DFT results

With r²SCAN, we obtain for LuSc<sub>2</sub>N<sub>2</sub> (No. 164) a resistivity at 300 K of 20.3 μΩ cm.
With r²SCAN, we obtain for TiMoTc2 (Fm-3m) a resistivity at 300 K of 10.8 μΩ cm.
Calculations on HfNb<sub>6</sub>Mo<sub>5</sub> (No. 123) with r²SCAN yield a resistivity at 300 K of 20.7 μΩ cm.
Calculations on Sc<sub>3</sub>Ga<sub>2</sub>Al<sub>6</sub>Ge (No. 12) with r²SCAN yield a resistivity at 300 K of 13.8 μΩ cm.
With r²SCAN, we obtain for Ni2Be3Si (R-3m) a resistivity at 300 K of 11.3 μΩ cm.
With r²SCAN, we obtain for Rb<sub>3</sub>Zn<sub>4</sub>As<sub>4</sub>Br (No. 123) a resistivity at 300 K of 33.5 μΩ cm.
With r²SCAN, we obtain for ScBe<sub>6</sub>C<sub>4</sub> (No. 166) a resistivity at 300 K of 12.3 μΩ cm.
Calculations on DyTaB<sub>4</sub> (No. 191) with r²SCAN yield a resistivity at 300 K of 7.9 μΩ cm.
With GGA-PBEsol, we obtain for Au<sub>4</sub>Be<sub>3</sub> (No. 139) a resistivity at 300 K of 9.6 μΩ cm.
With r²SCAN, we obtain for LiCuSb (No. 186) a resistivity at 300 K of 20.9 μΩ cm.
Calculations on palladium diarsenide (No. 205) with r²SCAN yield a resistivity at 300 K of 25.0 μΩ cm.
With r²SCAN, we obtain for Li6Pd5As (C2/m) a resistivity at 300 K of 13.6 μΩ cm.
Calculations on Hf<sub>2</sub>TlC MAX phase with r²SCAN yield a resistivity at 300 K of 11.9 μΩ cm.
With r²SCAN, we obtain for SrCo2Al9 (I41/amd) a resistivity at 300 K of 74.2 μΩ cm.
With r²SCAN, we obtain for LiPd<sub>2</sub>Ga (No. 123) a resistivity at 300 K of 7.3 μΩ cm.
Calculations on DyMg<sub>2</sub>Ir<sub>3</sub> (No. 164) with r²SCAN yield a resistivity at 300 K of 4.7 μΩ cm.
With r²SCAN, we obtain for Ni<sub>3</sub>In<sub>2</sub>Ga (No. 187) a resistivity at 300 K of 8.4 μΩ cm.
Calculations on TiNbB<sub>4</sub> (No. 63) with r²SCAN yield a resistivity at 300 K of 6.0 μΩ cm.
Calculations on NiIrBe<sub>3</sub> (No. 107) with r²SCAN yield a resistivity at 300 K of 12.1 μΩ cm.
With GGA-PBEsol, we obtain for Ti3BeB5 (P-62m) a resistivity at 300 K of 7.5 μΩ cm.
With r²SCAN, we obtain for ordered Hf<sub>0.25</sub>Ti<sub>0.75</sub>N (No. 221) a resistivity at 300 K of 20.9 μΩ cm.
Calculations on Ti<sub>4</sub>VC<sub>5</sub> (No. 87) with r²SCAN yield a resistivity at 300 K of 25.8 μΩ cm.
Calculations on Mg6Pd3Sn (P-3m1) with r²SCAN yield a resistivity at 300 K of 13.0 μΩ cm.
Calculations on Ti<sub>7</sub>Cd<sub>3</sub>C<sub>4</sub> (No. 166) with r²SCAN yield a resistivity at 300 K of 30.5 μΩ cm.
With r²SCAN, we obtain for pyrite-type rhodium ditelluride a resistivity at 300 K of 46.1 μΩ cm.
With r²SCAN, we obtain for Ni<sub>3</sub>AlTe<sub>2</sub> (No. 194) a resistivity at 300 K of 23.4 μΩ cm.
With r²SCAN, we obtain for ScTi<sub>2</sub>B<sub>4</sub>C (No. 194) a resistivity at 300 K of 10.6 μΩ cm.
When Mo5Si3 (I4/mcm) is measured, the resistivity is 45.9 μΩ cm (tetragonal T1). Calculations on D8m pentamolybdenum trisilicide with r²SCAN yield a resistivity at 300 K of 44.0 μΩ cm.
With r²SCAN, we obtain for Hf<sub>2</sub>TiSnB<sub>4</sub> (No. 187) a resistivity at 300 K of 9.8 μΩ cm.
Calculations on TiV<sub>2</sub>C<sub>3</sub> (No. 12) with r²SCAN yield a resistivity at 300 K of 38.9 μΩ cm.
Experimentally, NiAl (Pm-3m) has a resistivity of 22 μΩ cm (cubic). With GGA-PBEsol, we obtain for B2 nickel monoaluminide a resistivity at 300 K of 5.5 μΩ cm.
With r²SCAN, we obtain for Sc<sub>2</sub>PS (No. 166) a resistivity at 300 K of 15.0 μΩ cm.